Q: What does r2SCAN meta-GGA give for TiTaAlC in P63mc?
A: The density of states within about 0.2 eV of the Fermi energy is 0.325 states/eV per atom.

Task: estimate the HSE06@PBE result for CaAu2O4 in I4_1/a.
Answer: calculated VBM–CBM gap 3.27 eV

Task: estimate the HSE06@PBE result for SnZnSSe in R3m.
Answer: calculated largest E_g near the Fermi energy 1.343 eV and calculated energy of the lowest unoccupied state relative to the highest occupied state 1.343 eV

Q: What does WC give for a substitutional Pb impurity at the Ba site (Pb_Ba) in Ba3W2O9 in R-3c (sublattice concentration 1/6) (remark: doubtful: it includes the strain energy of another functional's geometry)?
A: The substitutional energy is 4.55 eV.

Task: estimate the PBE0@PBE result for a neutral native Cl interstitial (Cl_i) in Li6ZnCl8 in Fm-3m (calculated in a cell of 30 atoms) (remark: doubtful).
Answer: calculated largest E_g near the Fermi energy 2.908 eV

Task: estimate the PBE+D3(BJ) result for a two-dimensional crystal of 4H-tin(IV) sulfide in P6_3mc (layer number N = 1).
Answer: cleavage energy 0.32 J/m^2

Task: estimate the DFT (PBEsol) result for Ta2VC3 in Immm.
Answer: enthalpy of formation -0.60 eV per atom

Q: What does r2SCAN+rVV10 give for Ba4Ti2PtO10 in Cmce?
A: The calculated largest E_g near the Fermi energy is 2.388 eV and the calculated energy of the lowest unoccupied state relative to the highest occupied state is 2.388 eV.